Simulation summary

Compound & Space group & Case & Method & Remark & Result \\
\hline
amorphous In-Ga-Zn oxide (In:Ga:Zn = 2:2:1) & - & Ga atom (bonded to 4 O at 1.85 to 1.88 Å), defect-free, quenched sample 2 & HSE06 on r2SCAN geometries & such values missed their lab check; a learned potential made the glass & ⁷¹Ga C_Q 15.9 MHz \\
elementary step CH2NH(ad) → CH2(ad) + NH(ad) on TiSi(210) terminated by Si atoms (axis order b < c < a) & - & - & rev-vdW-DF2 & - & carbon-nitrogen distance in the activated complex (bond being broken) 2.14 Å; rigid-slab imaginary frequency at the first-order saddle point, given as a positive number 350 1/cm; Bader charge on the adsorbate in the transition state (net) -1.41 e; ZPE correction to the forward barrier -0.11 eV \\
Hf0.5Zr0.5O2:Sb (18.8 cat%) in the monoclinic P21/c phase with compensating V_O on 4.69% of sites & - & fully relaxed, single Hf13Zr13Sb6O61 SQS & r2SCAN+rVV10 & not checked against measurements & calculated band-gap energy (counting any defect levels) 2.15 eV \\
H-transfer step from adsorbed CHNH2 to the Ru(0001) surface, CHNH2* → CHNH* + H* & - & - & optB88-vdW//rev-vdW-DF2 & the same calculation in rev-vdW-DF2 missed its lab check & transition-state energy relative to the adsorbed reactant 1.08 eV \\
gas-phase dissociation NHiPr → NiPr + H & - & parent molecule: isopropylaminyl radical & PBE0-D3(BJ)//ωB97X-D3(BJ) & not checked against measurements & BDE at 0 K 3.55 eV \\
amorphous InGaZnO4 of low density (5.24 g/cm³) & - & In atom (bonded to 5 O; 2.62 Å from the defect) at an O vacancy holding two H (charge +2; as one H on metal and a hydroxyl; the missing O was bonded to 2 In and 2 Zn; nearest metals Zn at 1.9 Å, Zn at 2.0 Å, In at 2.3 Å, In at 2.7 Å and Ga at 3.5 Å) & LAK on r2SCAN geometries & such values missed their lab check, which had only other elements; a learned potential made the glass; the sign means little, as η is near 1 & ¹¹⁵In NQCC (C_Q) -388 MHz \\
Si–H bond oxidation in SiHF2-H by aqueous HO2⁻ & - & stepwise oxidative pathway, 1 M etchant, 3 added explicit waters & ωB97M-V/SMD//B3LYP-D4 & this method missed its lab check & ΔEel(separated reactants → reactant complex) -14.9 kJ mol⁻¹; electronic energy of INT1 (adduct) relative to the isolated reactants -118.1 kJ mol⁻¹; electronic energy of the transition state involving 2 hydrogen transfers (TS2) referenced to the infinitely separated reactants -45.8 kJ mol⁻¹; electronic energy of the second intermediate (adduct) relative to the isolated reactants -51.3 kJ mol⁻¹; electronic energy of the third transition state relative to the separated reactants (Si-O forms and Si-O breaks) -26.2 kJ/mol; relative electronic energy of intermediate 3 (adduct, separated reactants as zero) -53.5 kJ mol⁻¹ \\
RhSi & Pnma, No. 62 & (102)-oriented surface, outer planes as cut: Si/Rh/Si/RhSi at depths of 0.0/0.3/0.4/0.8 Å, axes: 5.6 × 3.1 × 6.4 Å & optB88-vdW//rev-vdW-DF2 & not checked against measurements & E_vac − EF 4.94 eV \\
tricarbonyl(2,3-dimethylbutadiene)ruthenium adsorbed on α-cristobalite SiO2(101) with 2.4 OSiMe3 and 2.4 OH per nm² & - & adsorbed without dissociation, 0.61/nm² & r2SCAN+rVV10 & distant slab atoms move, so it may depend on the cell's size; one of several forms of this termination & deformation energy of the substrate 0.04 eV; adsorbate distortion energy 0.01 eV; interaction energy of adsorbate and substrate frozen in their adsorbed geometries -0.66 eV; non-local van der Waals contribution to the adsorption energy -0.46 eV \\
one H2 molecule on free-standing monolayer h-BN with a ten-atom hole (two fused rings) whose 8 rim atoms each carry one H & - & the relaxed defect's two sides differ, and one is called the upper & rev-vdW-DF2 on r2SCAN+rVV10 geometries & r2SCAN+rVV10 missed its lab check on the few such cases measured & adsorption energy (in its physisorption well on the upper side, negative if bound) -0.069 eV \\
gas-phase reaction Co(acnac)2 → Co(acnac) + acnac & - & acnac: 4-methylamino-3-penten-2-onato & a collision-limit estimate on r2SCAN-D4//PBE0-D3(BJ) & not checked against measurements; a ground state's spin is unsure & log₁₀ of the upper-bound high-pressure-limit rate coefficient in s⁻¹ at 200 °C -25.6; log₁₀ of the upper-bound high-pressure-limit rate coefficient in s⁻¹ at 300 °C -17.5; log₁₀ of the upper-bound high-pressure-limit rate coefficient in s⁻¹ at 400 °C -11.8 \\
B-substituted wurtzite GaN (4.17% cation-site substitution) & - & (0001)-oriented film at -2% biaxial strain, single Ga46B2N48 special quasirandom structure & r2SCAN+rVV10 & not checked against measurements & κ⊥ (static, perpendicular to c, fixed strain) 9.13; κ33 (static, fixed strain) 10.45 \\